{"compound": "monoclinic MgV2O6", "space_group": "C2/m, monoclinic", "method": "DFT-PBEsol", "average nearest-neighbor distance around V (CN = 5) [angstrom]": 1.817}
{"compound": "NbV3O10", "space_group": "Pm", "method": "DFT-r2SCAN", "average nearest-neighbor distance around V (CN = 5) [angstrom]": 1.822}